Calculated properties

Crystal; Space group; Case; Theory; Remark; Result; lab value
Y-Co-Zn compound Y3CoZn2; P4/mmm, No. 123; at a pressure of 1 GPa; r²SCAN; doubtful: the average over energy may be far from the value at the Fermi level itself, and can even change the other way; average DOS within approximately ±0.2 eV of the Fermi level 0.633 states/eV per atom; -
Zr4CrN5; R-3m; -; r²SCAN; -; "mass per unit volume 7.078 g/cc; average distance from each atom to its closest neighbor 2.237 Å; lattice parameter along the a axis 3.200 Å; mean bond length between the Zr site and its 6 nearest neighbours 2.278 Å"; -
D019 Ni3Sn; -; under uniaxial strain of -2% in the [0001] direction; r²SCAN; -; "lattice parameter along the a axis 5.282 Å; c 4.126 Å; mass per unit volume 9.819 g/cc; average distance from each atom to its closest neighbor 2.542 Å; d_min(Ni–first shell) 2.520 Å; distance from nickel to the furthest atom in its first coordination sphere 2.762 Å"; unstrained Ni3Sn (DO19, P63/mmc): a = 5.29, c = 4.24 Å
Ti-Al-Cu compound Ti3Al2Cu; P-3m1, No. 164; -; RPA@r2SCAN; -; formation energy -0.24 eV per atom; -
Ta2NbB4 (tantalum niobium boride); Immm, No. 71; -; PET-OMat-S (machine-learned potential); -; formation energy -0.78 eV per atom; -
LaAg2AlPb; I4mm; I4mm order with 100% unlike pairs; N12; -; average DOS within approximately ±0.4 eV of the Fermi level 0.487 states/eV per atom; -
V-Nb compound V9Nb2; C2/m, No. 12; at a pressure of 12 GPa; r²SCAN; -; average DOS within approximately ±0.4 eV of the Fermi level 1.441 states/eV per atom; -
cubic Laves phase Co2Y; Fd-3m, No. 227; ε_biax = -1.6% in the (111) plane; mBEEF; -; "average DOS within approximately ±0.2 eV of the Fermi level 0.740 states/eV per atom; electron spin polarization in an energy window around E_F -46.40 %; largest on-site spin moment 1.215 μB"; -
Sb4Te3; R-3m, No. 166; -; SevenNet-l3i5 (machine-learned potential); -; bulk modulus K 32 GPa; -
ScV2B6; P63/mmc; -; PET-OMat-S (machine-learned potential); -; bulk modulus K 242 GPa; -
Ti-Mo-Cu compound Ti5MoCu2; I4/mmm, No. 139; -; EAM (force field); -; "VRH shear modulus G 44.90 GPa; Hill Young's modulus E_H 119.6 GPa; elastic stiffness coefficient c11 198.4 GPa; elastic stiffness coefficient c12 49.08 GPa; elastic stiffness coefficient c13 106.2 GPa; elastic stiffness coefficient c33 144.6 GPa"; -
Ru-Al compound RuAl3; P63/mmc, No. 194; -; rSCAN; -; cell volume per atom 15.2 Å^3/atom; -
Mo2ReS4Se2; Cm; at 2 GPa; rev-vdW-DF2; -; cell volume per atom 17.9 Å^3/atom; -
CaPuO4 (calcium plutonium oxide); R-3m, No. 166; -; PBEsol; -; "mass per unit volume 7.860 g/cc; average distance from each atom to its closest neighbor 2.124 Å; lattice parameter along the a axis 3.837 Å; c 17.31 Å; mean bond length between the Pu site and its 2 nearest neighbours 1.942 Å"; -
Co2RuPd; P21/m; -; EV93; -; "average DOS within approximately ±0.2 eV of the Fermi level 1.140 states/eV per atom; electron spin polarization in an energy window around E_F -27.13 %; largest on-site spin moment 1.837 μB"; -
CdCu2Pt4Sc8Zn; P2/m, No. 10; -; SevenNet-l3i5 (machine-learned potential); -; cell volume per atom 18.3 Å^3/atom; -
C6Cu3FeN6; P-31m, No. 162; -; mBEEF; -; "average DOS within approximately ±0.4 eV of the Fermi level 0.306 states/eV per atom; electron spin polarization in an energy window around E_F -63.36 %; largest on-site spin moment 0.253 μB"; -
Nb-Ru-Ir-Cu compound NbRuIrCu; Pmmm, No. 47; ε_biax = +2.4% in the (001) plane; optB88-vdW; -; cell volume per atom 14.9 Å^3/atom; -
Ni-Cu-Sn compound Ni4CuSn; C2/m, No. 12; -; PBEsol; -; cell volume per atom 11.9 Å^3/atom; -
BaFeO6Se; P312, No. 149; -; M08-SO; -; largest on-site spin moment 2.306 μB; -
Li2ReCl6 (lithium rhenium chloride); P-31m, No. 162; lattice parameters set to Li2ReBr6 values; r2SCAN+rVV10; -; "VRH shear modulus G 4.12 GPa; Hill Young's modulus E_H 8.99 GPa; elastic stiffness coefficient c11 25.54 GPa; elastic stiffness coefficient c12 5.55 GPa; elastic stiffness coefficient c13 -1.99 GPa; elastic stiffness coefficient c33 1.77 GPa"; -
Ag3Sn2Sb (silver tin antimonide); P4/mmm, No. 123; lattice parameters set to Cu3Sn2Sb values; PBEsol; -; "reflectance at 589 nm 76.23 %; absorption index k at 589 nm 5.145; real part of the complex refractive index at 193 nm 0.879; absorption index k at 193 nm 1.985"; -
C5H8F4N2O; C2/c, No. 15; at a pressure of 2 GPa; r2SCAN+D3(BJ); -; "distance from carbon to the furthest atom in its first coordination sphere 1.539 Å; relative volume variation -9.553 %"; -
AlGaN2 (aluminum gallium nitride); P-3m1, No. 164; -; SevenNet-l3i5 (machine-learned potential); -; "VRH shear modulus G 122.4 GPa; Hill Young's modulus E_H 314.4 GPa; elastic stiffness coefficient c11 471.5 GPa; elastic stiffness coefficient c12 149.5 GPa; elastic stiffness coefficient c13 103.2 GPa; elastic stiffness coefficient c33 532.6 GPa"; -
Y-Cu-Au-Zn compound Y4CuAuZn2; Pmm2, No. 25; -; SOGGA; -; cell volume per atom 21.4 Å^3/atom; -
C2GeSi7; Imm2, No. 44; +1.5% [010]/[001] shear strain; HSE06; -; theoretical bandgap energy 0.00 eV; -
Mn-Au-Zn compound MnAuZn6; P4/mmm, No. 123; FM; vdW-DF-cx; doubtful: it includes the strain energy of another functional's geometry; formation energy -0.06 eV per atom; -
Co3AgCu3; I4mm; -; r²SCAN; doubtful: it includes the strain energy of another functional's geometry; formation energy 0.11 eV per atom; -
Rb2Sb2Si; Ibam, No. 72; -; HSE06; -; "theoretical minimum direct band gap 1.434 eV; VRH shear modulus G 8.11 GPa; Hill Young's modulus E_H 20.86 GPa; VRH Poisson's ratio 0.286; longitudinal wave velocity of the polycrystalline aggregate 2.700 km/s; transverse acoustic velocity v_T in polycrystalline form 1.478 km/s"; -
Ge3PbSi2; C222, No. 21; -; r²SCAN; -; cell volume per atom 24.2 Å^3/atom; -
Pb4S4SnTe; I4mm, No. 107; under uniaxial strain of -0.5% in the [100] direction; PBEsol; -; electron effective mass 0.17 m₀; -
C6H8Cl2N2Pd; P2/c, No. 13; ε_biax = +2% in the (010) plane; BEEF-vdW; -; theoretical minimum direct band gap 1.461 eV; -